PbSn2S2Se in Cmc21
functional: DFT (LDA)
electron band mass: 0.34 mₑ

Sb2TaVO8 in Cm
functional: PBEsol+U
electron band mass: 2.08 mₑ

FrNaS in Cmcm
functional: DFT-r2SCAN
electron band mass: 0.27 mₑ

ordered Hg0.2Zn0.8S0.2Te0.3Se0.5 in C2
functional: DFT (LDA)
electron band mass: 0.07 mₑ

Li2PtBr6 in P-31m
functional: r²SCAN+D3(BJ)
electron band mass: 1.88 mₑ

InAlSe2 in P-1
functional: WC
electron band mass: 0.27 mₑ

HfPtS3Se in Pm, sheet, 2 layers
functional: r²SCAN+D3(BJ)
electron band mass: 0.41 mₑ

Ca2Bi2Te3SeBr2 in Cm
functional: DFT-r2SCAN
electron band mass: 0.28 mₑ

Ag2SiTe3 in Cc
functional: r²SCAN+D3(BJ)-ATM
electron band mass: 0.11 mₑ

ordered Cd0.8Hg0.2Se0.2Te0.8 in Cm
functional: DFT-r2SCAN
electron band mass: 0.05 mₑ

Cs4RhO4 in C2/m
functional: PBEsol+SOC
remark: doubtful
electron band mass: 3.05 mₑ

HfZr2Pt2Se10 in C2/m
functional: r²SCAN+D3(BJ)
electron band mass: 0.53 mₑ

Sr5Ta3SbO15 in P3m1
functional: GAM
electron band mass: 0.99 mₑ

SrSb2O6 in C2/m
functional: DFT-PBEsol
electron band mass: 0.39 mₑ

ordered W0.6Mo0.4S1.4Se0.6 in Cm, 2D slab, 1 monolayer
functional: rVV10
electron band mass: 0.46 mₑ

CdSnGe2O6 in C2/c
functional: DFT (LDA)
electron band mass: 0.92 mₑ